According to ωB97X-D3(BJ), the vapor-phase oxidative addition (OA) step Pt(CH$_{3}$)$_{2}$(CO)$_{2}$ + CH$_{3}$OH → PtH(CH$_{3}$O)(CH$_{3}$)$_{2}$(CO)$_{2}$ (remark: the path may end in a higher isomer of the product) has a O-H distance (broken bond, in the product) of 3.65 Å, a O-H Mayer bond order (broken bond, in the product) of 0.09, a Pt-O distance (new bond in the product) of 2.08 Å, a Pt-O Mayer bond order (new bond in the product) of 0.52, a Pt-H distance (new bond in the product) of 1.58 Å and a Pt-H Mayer bond order (new bond in the product) of 0.82.